Calculated properties

## Pt(111) slab with a single H-for-Pt substitution at 2.3 Å depth, H displaced to one side of the vacant site, energy includes forming the vacancy
BEEF-vdW on rescaled rev-vdW-DF2 geometries results
remark: the same calculation in rev-vdW-DF2 missed its lab check on pure metals
substitutional formation energy of H on the Pt site relative to ½ H2(g) and bulk Pt: 0.52 eV
impurity segregation energy, E(this site) − E(same site type 4.6 Å deep): -0.25 eV

## gaseous Zn(SMe)2, name: bis(methanethiolato)zinc
binary-encounter-Bethe (BEB) theory on G0W0 levels//ωB97X-D3(BJ) results
remark: this method missed its lab check
peak total electron-impact ionisation cross-section: 17.4 Å²